{"compound": "Al on Hf's site near the interface of monoclinic HfO2(001) on amorphous SiO2", "system": "distance from interface 2 into m-HfO2: 0.6 Å, site bonded to 7 oxygen atoms", "method": "DFT-HSE06", "remark": "one site in one model; this method missed its lab check", "isotropic 17O hyperfine parameter at the most spin-polarized atom in charge state 0 [MHz]": -66.4}